GaCdSbS (space group Pca21, orthorhombic) by r²SCANh -> calculated minimum direct band gap 1.46 eV, calculated band gap with SOC 1.34 eV, density ρ 5.21 g/cm3, ΔE vs. competing phases 31 meV per atom
AgNa5I4 (space group I4/mmm, tetragonal) by HSE06 -> calculated minimum direct band gap 2.08 eV